Simulation summary

At the LDA level, Co$_{2}$CuFeGe$_{8}$La$_{4}$ [Cm] (remark: doubtful: it includes the strain energy of another functional's geometry) shows an energy of mixing from La2FeCoGe4 and La2CuCoGe4 in the Amm2 structure of -13.42 meV/atom.